DFT results

r2SCAN gives C$_3$In$_3$Mo$_4$Sc$_2$ [C2/c] a ħω_p of 2.10 eV, a root mean square (RMS) electron velocity on the Fermi surface of 2.26 ×10⁵ m/s, a product of resistivity and mean free path of 26.9 ×10⁻¹⁶ Ω m², a minimum unscreened plasma frequency of 1.83 eV, a largest intraband plasma frequency of 2.32 eV and a ρλ along the most favorable axis of 22.0 ×10⁻¹⁶ Ω m². r2SCAN predicts that CaAu4Al [Cmcm] has a ħω_p of 5.24 eV, a root mean square (RMS) electron velocity on the Fermi surface of 8.74 ×10⁵ m/s, a product of resistivity and mean free path of 16.3 ×10⁻¹⁶ Ω m², a minimum unscreened plasma frequency of 4.17 eV, a largest intraband plasma frequency of 5.88 eV and a ρλ along the most favorable axis of 13.2 ×10⁻¹⁶ Ω m². r2SCAN predicts that AgAuBa$_3$ [P$\bar{1}$] has a ħω_p of 2.30 eV, a root mean square (RMS) electron velocity on the Fermi surface of 3.09 ×10⁵ m/s, a product of resistivity and mean free path of 30.7 ×10⁻¹⁶ Ω m², a minimum unscreened plasma frequency of 1.91 eV, a largest intraband plasma frequency of 2.77 eV and a ρλ along the most favorable axis of 21.4 ×10⁻¹⁶ Ω m². r2SCAN gives LaP$_2$Rh$_5$ [Immm] a ħω_p of 3.61 eV, a root mean square (RMS) electron velocity on the Fermi surface of 3.64 ×10⁵ m/s, a product of resistivity and mean free path of 15.4 ×10⁻¹⁶ Ω m², a minimum unscreened plasma frequency of 3.09 eV, a largest intraband plasma frequency of 4.18 eV and a ρλ along the most favorable axis of 11.4 ×10⁻¹⁶ Ω m². r2SCAN gives Rh$_6$SnW [P4/mmm] a ħω_p of 4.38 eV, a root mean square (RMS) electron velocity on the Fermi surface of 4.38 ×10⁵ m/s, a product of resistivity and mean free path of 12.2 ×10⁻¹⁶ Ω m², a minimum unscreened plasma frequency of 3.87 eV, a largest intraband plasma frequency of 4.61 eV and a ρλ along the most favorable axis of 11.0 ×10⁻¹⁶ Ω m². r2SCAN gives Au6InGa2 [C2/c] a ħω_p of 5.85 eV, a root mean square (RMS) electron velocity on the Fermi surface of 9.54 ×10⁵ m/s, a product of resistivity and mean free path of 14.6 ×10⁻¹⁶ Ω m², a minimum unscreened plasma frequency of 5.25 eV, a largest intraband plasma frequency of 6.65 eV and a ρλ along the most favorable axis of 11.9 ×10⁻¹⁶ Ω m². r2SCAN gives Ag$_9$In$_2$Sn [P4/mmm] a ħω_p of 7.39 eV, a root mean square (RMS) electron velocity on the Fermi surface of 11.6 ×10⁵ m/s, a product of resistivity and mean free path of 10.9 ×10⁻¹⁶ Ω m², a minimum unscreened plasma frequency of 7.13 eV, a largest intraband plasma frequency of 7.52 eV and a ρλ along the most favorable axis of 10.4 ×10⁻¹⁶ Ω m². r2SCAN predicts that In$_3$Pd$_2$PtSc$_3$ [P$\bar{6}$2m] has a ħω_p of 3.41 eV, a root mean square (RMS) electron velocity on the Fermi surface of 3.07 ×10⁵ m/s, a product of resistivity and mean free path of 15.5 ×10⁻¹⁶ Ω m², a minimum unscreened plasma frequency of 2.95 eV, a largest intraband plasma frequency of 4.19 eV and a ρλ along the most favorable axis of 10.2 ×10⁻¹⁶ Ω m². r2SCAN predicts that Fe$_2$MnV [P4/mmm] has a ħω_p of 4.26 eV, a root mean square (RMS) electron velocity on the Fermi surface of 3.46 ×10⁵ m/s, a product of resistivity and mean free path of 10.1 ×10⁻¹⁶ Ω m², a minimum unscreened plasma frequency of 4.18 eV, a largest intraband plasma frequency of 4.41 eV and a ρλ along the most favorable axis of 9.02 ×10⁻¹⁶ Ω m². r2SCAN predicts that AgPt$_2$Sr$_6$ [P$\bar{3}$1m] has a ħω_p of 2.34 eV, a root mean square (RMS) electron velocity on the Fermi surface of 3.96 ×10⁵ m/s, a product of resistivity and mean free path of 37.5 ×10⁻¹⁶ Ω m², a minimum unscreened plasma frequency of 1.98 eV, a largest intraband plasma frequency of 2.50 eV and a ρλ along the most favorable axis of 34.1 ×10⁻¹⁶ Ω m². r2SCAN gives Co5CuGa6 [P2/m] a ħω_p of 3.35 eV, a root mean square (RMS) electron velocity on the Fermi surface of 4.02 ×10⁵ m/s, a product of resistivity and mean free path of 19.5 ×10⁻¹⁶ Ω m², a minimum unscreened plasma frequency of 2.57 eV, a largest intraband plasma frequency of 3.82 eV and a ρλ along the most favorable axis of 14.4 ×10⁻¹⁶ Ω m². r2SCAN gives HfPd$_4$Sb$_4$Zr$_2$ [Pm] a ħω_p of 1.18 eV, a root mean square (RMS) electron velocity on the Fermi surface of 2.49 ×10⁵ m/s, a product of resistivity and mean free path of 98.7 ×10⁻¹⁶ Ω m², a minimum unscreened plasma frequency of 0.70 eV, a largest intraband plasma frequency of 1.58 eV and a ρλ along the most favorable axis of 64.9 ×10⁻¹⁶ Ω m². r2SCAN predicts that F$_9$Ir$_2$Pd [P321] has a ħω_p of 0.51 eV, a root mean square (RMS) electron velocity on the Fermi surface of 0.66 ×10⁵ m/s, a product of resistivity and mean free path of 130 ×10⁻¹⁶ Ω m², a minimum unscreened plasma frequency of 0.46 eV, a largest intraband plasma frequency of 0.54 eV and a ρλ along the most favorable axis of 120 ×10⁻¹⁶ Ω m². r2SCAN+rVV10 gives At$_3$Ba$_4$P [Cmmm] a ħω_p of 2.45 eV, a root mean square (RMS) electron velocity on the Fermi surface of 4.46 ×10⁵ m/s, a product of resistivity and mean free path of 38.7 ×10⁻¹⁶ Ω m², a minimum unscreened plasma frequency of 2.36 eV, a largest intraband plasma frequency of 2.51 eV and a ρλ along the most favorable axis of 35.3 ×10⁻¹⁶ Ω m². r2SCAN predicts that Ba3Pd4Ag2 [C2/m] has a ħω_p of 2.95 eV, a root mean square (RMS) electron velocity on the Fermi surface of 4.39 ×10⁵ m/s, a product of resistivity and mean free path of 27.5 ×10⁻¹⁶ Ω m², a minimum unscreened plasma frequency of 2.38 eV, a largest intraband plasma frequency of 3.50 eV and a ρλ along the most favorable axis of 20.5 ×10⁻¹⁶ Ω m². r2SCAN predicts that CoGa$_3$La$_6$ [P2$_1$/c] has a ħω_p of 1.91 eV, a root mean square (RMS) electron velocity on the Fermi surface of 1.98 ×10⁵ m/s, a product of resistivity and mean free path of 29.2 ×10⁻¹⁶ Ω m², a minimum unscreened plasma frequency of 1.76 eV, a largest intraband plasma frequency of 2.10 eV and a ρλ along the most favorable axis of 24.7 ×10⁻¹⁶ Ω m².